First-principles data

With r²SCAN+rVV10, we obtain for CaLaSi2Te6 (R3) (remark: the magnetic order is undecided) a maximum local moment m_max of 0.05 μ_B, a saturation magnetization of 0.03 T and a Fermi-level spin polarization magnitude of 18 %.

With DFT-HSE06, we obtain for Cu2Ta4O11 (C2221) a total magnetic moment per atom of 0.0 Bohr magnetons per atom.

Calculations on Cu2Al2Te3Se (Pmn21) with r²SCAN+rVV10 yield an E_f of -0.5 eV atom⁻¹.

With DFT-r2SCAN, we obtain for KLi3Ba2Y2ZrO9 (C2221) a modulus of rigidity (G) of 51 GPa and a modulus of elasticity in tension of 129 GPa.

With DFT-r2SCAN, we obtain for cubic perovskite AgNiF3 a crystal density of 6.07 g/cm³, a decomposition energy ΔE_d (compound minus competing phases) of 25 meV per atom and a cohesive energy of the solid of 3.82 eV atom⁻¹.

With DFT-r2SCAN, we obtain for Zr25Pd3Ge12 (I4/mcm) a bulk modulus B_0 of 125 GPa.

Calculations on TiGeTe4 (Cmc21) with r²SCAN+D4 yield an average surface energy γ_avg of the Wulff particle of 0.27 J m-2.

With r²SCAN+rVV10, we obtain for Ru4TeSe7 (Pm) an E_f of -0.5 eV atom⁻¹.

Calculations on La2NiCu2 (Cmcm) with DFT-r2SCAN yield a volume per atom of 22 Å^3/atom.

Calculations on monoclinic aluminum orthoniobate with DFT-r2SCAN yield a volume per atom of 12 Å^3/atom.

Calculations on Rb3Ti8O17 (Cm) with DFT-r2SCAN yield a total magnetic moment per atom of 0.0 Bohr magnetons per atom.

Calculations on TlHf4Te5 (P-6m2) with r²SCAN+rVV10 yield a modulus of rigidity (G) of 43 GPa and a modulus of elasticity in tension of 107 GPa.

With DFT-r2SCAN, we obtain for Ti3Hg2B4 (P-3m1) a total magnetic moment per atom of 0.0 Bohr magnetons per atom.

With the study of a defect (r²SCAN+rVV10, against HSE06's band edges), we obtain for H in an interstitial position (H_i) in Cu2BeSiTe4 (I-4) an E_f(defect) at E_F = (E_V + E_C)/2 for the most favorable chemical potentials of 1.61 eV.

Calculations on Li2CaZrF8 (I-4m2) with DFT-HSE06 yield a computed E_g^dir of 8.85 eV, a crystal density of 3.24 g/cm³ and a decomposition energy ΔE_d (compound minus competing phases) of 14 meV per atom.

Calculations on Ag15CuGa8B8O32 (C2) with r²SCANh yield an E_f of -1.5 eV atom⁻¹.

Calculations on the Co7IrPt24 (111) surface (Pm-3m) (slab: large) with RPBE yield a RPBE adsorption energy of H2O of -0.24 eV, a RPBE adsorption energy of NH3 of -0.89 eV and an E_ads(H2O) − E_ads(NH3) (RPBE) of 0.65 eV.

With DFT-r2SCAN, we obtain for the Ta4CN3 (10-13) surface (P-6m2) a surface energy of 3.0 J m-2.

With r²SCAN+rVV10, we obtain for CaZnSe2 (P3m1) a volume per atom of 25 Å^3/atom.

Calculations on the (001) surface of Ti(IO3)4 (P-1) with band alignment (HSE06, as a correction to r²SCAN+rVV10) yield a min(CBO, VBO) vs. Si (HSE06) of -0.52 eV, an energy barrier for hole transfer from silicon at the most stable face with the HSE06 hybrid functional of 3.13 eV and a CBO vs Si (HSE06, most stable facet) of -0.52 eV.

Calculations on MgPtIn (F-43m) with DFT-r2SCAN yield a total magnetic moment per atom of 0.0 Bohr magnetons per atom.

Calculations on Ba4Ag2As2SeS (P-3m1) with r²SCAN+rVV10 yield a bulk modulus B_0 of 49 GPa.

Calculations on the ScNbFeAl3 (10-10) surface (P-3m1) with DFT-r2SCAN yield a surface energy of 1.7 J m-2.

With r²SCAN+rVV10, we obtain for Sr3TeS2 (Immm) a bulk modulus B_0 of 46 GPa.

Calculations on Mg3AsP (P3m1) with r²SCAN+rVV10 yield an E_f of -0.8 eV atom⁻¹.

Calculations on Cs2Se2 (Immm) with r²SCAN+rVV10 yield an E_f of -1.1 eV atom⁻¹.

With DFT-r2SCAN, we obtain for KBa2Pd2 (P63/mmc) (nonmagnetic calculation) a crystal density of 5.01 g/cm³, a cohesive energy of the solid of 2.89 eV atom⁻¹ and an electronic density of states at the Fermi level N(E_F) of 0.71 per eV per atom.

Calculations on Ba9Ge3N10 (P63/m) (compare: mixture) with DFT (LDA) yield a volume V calculated within the local density approximation (LDA) of 20.36 Å^3/atom and an E_form calculated within the LDA of -0.752 eV atom⁻¹.

Calculations on Au2InAl2Sn (P4/nmm) with DFT-r2SCAN yield a modulus of rigidity (G) of 30 GPa and a modulus of elasticity in tension of 81 GPa.

Calculations on Nb3N5 (Cmcm) with DFT-r2SCAN yield a bulk modulus B_0 of 232 GPa.

With DFT-r2SCAN, we obtain for H in an interstitial position (H_i) in Ba3TiCo11As36 (P-3) a single-atom hydrogen binding energy in the host of -0.56 eV, a volume change on inserting one H atom of 3.8 Å^3 and a change in total magnetic moment of the cell on adding one H atom of -0.21 μ_B.

With DFT (LDA), we obtain for Au5Zn (C2/m) a computed band gap of 0.0 eV.